compound; symmetry; functional; result
CoHf6Cl15; Im-3m; DFT (r2SCAN); "conduction-band density-of-states effective mass 3.1 mₑ; conduction-band effective DOS at 300 K 1.4e+20 cm^-3; energy separation to the next conduction band 0.00 eV; effective mass (holes) 1.2 mₑ; DOS effective mass m*_DOS (holes) 2.4 mₑ; effective density of states in the valence band at 300 K 9.2e+19 cm^-3"
MnCa₃O₄; Pmmm; r²SCAN+U; "conduction-band density-of-states effective mass 0.90 mₑ; conduction-band effective DOS at 300 K 2.1e+19 cm^-3; energy distance to the next-lowest conduction band with the same spin orientation 0.08 eV; effective mass (holes) 3.6 mₑ; DOS effective mass m*_DOS (holes) 5.7 mₑ; effective density of states in the valence band at 300 K 3.5e+20 cm^-3"
UBa₂K₂S₆; C2/m; r²SCAN+rVV10; "conduction-band density-of-states effective mass 29 mₑ; conduction-band effective DOS at 300 K 4e+21 cm^-3; energy separation to the next conduction band 0.32 eV; effective mass (holes) 2.0 mₑ; DOS effective mass m*_DOS (holes) 3.4 mₑ; effective density of states in the valence band at 300 K 1.6e+20 cm^-3"
CrSnF4; C2/c; r²SCAN+U; "conduction-band density-of-states effective mass 0.87 mₑ; conduction-band effective DOS at 300 K 2e+19 cm^-3; energy distance to the next-lowest conduction band with the same spin orientation 0.58 eV; energy distance to the bottom of the conduction band of opposite spin 0.34 eV; effective mass (holes) 4.8 mₑ; DOS effective mass m*_DOS (holes) 3.1 mₑ"
Ra3Sc2AmO9; P-3m1; DFT (r2SCAN); "conduction-band density-of-states effective mass 3.3 mₑ; conduction-band effective DOS at 300 K 1.5e+20 cm^-3; energy distance to the next-lowest conduction band with the same spin orientation 0.93 eV; energy distance to the bottom of the conduction band of opposite spin 1.53 eV; effective mass (holes) 2.9 mₑ; DOS effective mass m*_DOS (holes) 1.8 mₑ"
Al₂SrTe₄; I4/m; r²SCAN+rVV10; "conduction-band density-of-states effective mass 0.41 mₑ; conduction-band effective DOS at 300 K 6.6e+18 cm^-3; energy separation to the next conduction band 1.16 eV; effective mass (holes) 0.52 mₑ; DOS effective mass m*_DOS (holes) 0.70 mₑ; effective density of states in the valence band at 300 K 1.5e+19 cm^-3"
RhY₂Na₃O₆; C2/m; DFT (r2SCAN); "conduction-band density-of-states effective mass 4.2 mₑ; conduction-band effective DOS at 300 K 2.1e+20 cm^-3; energy separation to the next conduction band 0.06 eV; effective mass (holes) 6.7 mₑ; DOS effective mass m*_DOS (holes) 15 mₑ; effective density of states in the valence band at 300 K 1.4e+21 cm^-3"
monoclinic barium carbonate; -; DFT (r2SCAN); "conduction-band density-of-states effective mass 1.8 mₑ; conduction-band effective DOS at 300 K 6.3e+19 cm^-3; energy separation to the next conduction band 0.57 eV; effective mass (holes) 3.0 mₑ; DOS effective mass m*_DOS (holes) 3.6 mₑ; effective density of states in the valence band at 300 K 1.7e+20 cm^-3"
Ti₂TlF₇; Cmmm; r²SCAN+U; "conduction-band density-of-states effective mass 13 mₑ; conduction-band effective DOS at 300 K 1.2e+21 cm^-3; energy distance to the next-lowest conduction band with the same spin orientation 0.01 eV; effective mass (holes) 24 mₑ; DOS effective mass m*_DOS (holes) 22 mₑ; effective density of states in the valence band at 300 K 2.5e+21 cm^-3"
Ti₆BaO₁₂; C2/m; r²SCAN+U; "conduction-band density-of-states effective mass 5.3 mₑ; conduction-band effective DOS at 300 K 3.1e+20 cm^-3; energy distance to the next-lowest conduction band with the same spin orientation 0.00 eV; energy distance to the bottom of the conduction band of opposite spin 0.18 eV; effective mass (holes) 7.4 mₑ; DOS effective mass m*_DOS (holes) 8.1 mₑ"
defect chalcopyrite HgGa2Se4; I-4; r²SCAN+rVV10; "conduction-band density-of-states effective mass 0.15 mₑ; conduction-band effective DOS at 300 K 1.4e+18 cm^-3; energy separation to the next conduction band 1.53 eV; effective mass (holes) 0.70 mₑ; DOS effective mass m*_DOS (holes) 1.3 mₑ; effective density of states in the valence band at 300 K 3.9e+19 cm^-3"
Tl2NiO4; Ima2; r²SCAN+U; "conduction-band density-of-states effective mass 0.13 mₑ; conduction-band effective DOS at 300 K 1.2e+18 cm^-3; energy distance to the next-lowest conduction band with the same spin orientation 2.35 eV; effective mass (holes) 2.9 mₑ; DOS effective mass m*_DOS (holes) 4.4 mₑ; effective density of states in the valence band at 300 K 2.3e+20 cm^-3"
BiScO₃ (bismuth scandate); R-3; DFT (r2SCAN); "conduction-band density-of-states effective mass 1.3 mₑ; conduction-band effective DOS at 300 K 3.8e+19 cm^-3; energy separation to the next conduction band 1.53 eV; effective mass (holes) 1.7 mₑ; DOS effective mass m*_DOS (holes) 1.6 mₑ; effective density of states in the valence band at 300 K 5.1e+19 cm^-3"
PdSe₂Cl₆; C2/c; r²SCAN+rVV10; "conduction-band density-of-states effective mass 3.6 mₑ; conduction-band effective DOS at 300 K 1.7e+20 cm^-3; energy separation to the next conduction band 0.00 eV; effective mass (holes) 7.1 mₑ; DOS effective mass m*_DOS (holes) 10 mₑ; effective density of states in the valence band at 300 K 8.2e+20 cm^-3"
SnBaGeO₅; C2/c; DFT (r2SCAN); "conduction-band density-of-states effective mass 0.35 mₑ; conduction-band effective DOS at 300 K 5.3e+18 cm^-3; energy separation to the next conduction band 2.46 eV; effective mass (holes) 3.2 mₑ; DOS effective mass m*_DOS (holes) 6.9 mₑ; effective density of states in the valence band at 300 K 4.5e+20 cm^-3"
PtSr₂O₄; I4₁/acd; DFT (r2SCAN); "conduction-band density-of-states effective mass 4.3 mₑ; conduction-band effective DOS at 300 K 2.3e+20 cm^-3; energy separation to the next conduction band 0.00 eV; effective mass (holes) 2.1 mₑ; DOS effective mass m*_DOS (holes) 5.9 mₑ; effective density of states in the valence band at 300 K 3.6e+20 cm^-3"
CsK4I5; Immm; r²SCAN+rVV10; "conduction-band density-of-states effective mass 0.35 mₑ; conduction-band effective DOS at 300 K 5.1e+18 cm^-3; energy separation to the next conduction band 0.63 eV; effective mass (holes) 2.7 mₑ; DOS effective mass m*_DOS (holes) 3.7 mₑ; effective density of states in the valence band at 300 K 1.8e+20 cm^-3"
WCaBa₂N₄; Pmmn; DFT (r2SCAN); "conduction-band density-of-states effective mass 0.92 mₑ; conduction-band effective DOS at 300 K 2.2e+19 cm^-3; energy separation to the next conduction band 0.30 eV; effective mass (holes) 1.6 mₑ; DOS effective mass m*_DOS (holes) 2.1 mₑ; effective density of states in the valence band at 300 K 7.7e+19 cm^-3"
Zr₃Y₄O₁₂; P-1; DFT (r2SCAN); "conduction-band density-of-states effective mass 2.1 mₑ; conduction-band effective DOS at 300 K 7.6e+19 cm^-3; energy separation to the next conduction band 0.37 eV; effective mass (holes) 3.5 mₑ; DOS effective mass m*_DOS (holes) 5.8 mₑ; effective density of states in the valence band at 300 K 3.5e+20 cm^-3"
C₁₄H₁₄N₄O₄; P-1; r²SCAN+rVV10; "conduction-band density-of-states effective mass 6.3 mₑ; conduction-band effective DOS at 300 K 3.9e+20 cm^-3; energy separation to the next conduction band 2.01 eV; DOS effective mass m*_DOS (holes) 23 mₑ; effective density of states in the valence band at 300 K 2.7e+21 cm^-3; E(VB) − E(VB−1) 0.23 eV"
ULiCl₄; I4₁/a; r²SCAN+U; "conduction-band density-of-states effective mass 7.9 mₑ; conduction-band effective DOS at 300 K 5.6e+20 cm^-3; energy distance to the next-lowest conduction band with the same spin orientation 0.00 eV; energy distance to the bottom of the conduction band of opposite spin 0.83 eV; effective mass (holes) 28 mₑ; DOS effective mass m*_DOS (holes) 16 mₑ"
C₁₁H₁₃NO₂; C2; r²SCAN+rVV10; "conduction-band density-of-states effective mass 5.0 mₑ; conduction-band effective DOS at 300 K 2.8e+20 cm^-3; energy separation to the next conduction band 0.28 eV; effective mass (holes) 3.7 mₑ; DOS effective mass m*_DOS (holes) 4.7 mₑ; effective density of states in the valence band at 300 K 2.6e+20 cm^-3"
SnHfBr₆; P-31c; r²SCAN+rVV10; "conduction-band density-of-states effective mass 20 mₑ; conduction-band effective DOS at 300 K 2.2e+21 cm^-3; energy separation to the next conduction band 0.00 eV; effective mass (holes) 2.3 mₑ; DOS effective mass m*_DOS (holes) 5.8 mₑ; effective density of states in the valence band at 300 K 3.5e+20 cm^-3"
C26H34Ag2N10O6; P-1; r²SCAN+rVV10; "conduction-band density-of-states effective mass 7.6 mₑ; conduction-band effective DOS at 300 K 5.3e+20 cm^-3; energy separation to the next conduction band 0.10 eV; DOS effective mass m*_DOS (holes) 15 mₑ; effective density of states in the valence band at 300 K 1.5e+21 cm^-3; E(VB) − E(VB−1) 0.28 eV"